1. rutile cell of 8 TiO2 formula units with 2 Ti replaced with Ga and 1 O atom removed, lowest-energy arrangement identified, zero stress, space group P1, ideal rutile cell setting with a ≤ b: PBEsol on r2SCAN+rVV10 geometries (remark: not checked against measurements) average Born effective charge of Ga along the a axis 3.22 e, mean Born charge of gallium in the b direction 3.22 e, mean Born effective charge Z*cc of Ga 3.99 e, average Born effective charge of Ti along the a axis 5.79 e, mean Born charge of titanium in the b direction 5.81 e, mean Born effective charge Z*cc of Ti 6.64 e
2. 8-formula-unit CaTiO3 perovskite supercell with 1 Ga substituted for Ti and 1 F for O, lowest-energy configuration found, zero stress, space group P1, pseudocubic axes with a ≤ b ≤ c: PBEsol on r2SCAN+rVV10 geometries (remark: not checked against measurements) average Born effective charge of Ga along the a axis 4.26 e, mean Born charge of gallium in the b direction 4.29 e, mean Born effective charge Z*cc of Ga 3.42 e, average Born effective charge of O along the a axis -3.00 e, mean Born charge of oxygen in the b direction -3.00 e, mean Born effective charge Z*cc of O -2.87 e
3. 8-formula-unit SrTiO3 perovskite supercell with 1 Ga substituted for Ti and 1 F for O, cell relaxed to zero stress, most favorable configuration found, in space group Pm, pseudocubic coordinate system with a ≤ b ≤ c: PBEsol on r2SCAN+rVV10 geometries (remark: not checked against measurements; its symmetry isn't settled) average Born effective charge of Ga along the a axis 4.35 e, mean Born charge of gallium in the b direction 4.37 e, mean Born effective charge Z*cc of Ga 3.53 e, average Born effective charge of O along the a axis -3.12 e, mean Born charge of oxygen in the b direction -3.13 e, mean Born effective charge Z*cc of O -2.92 e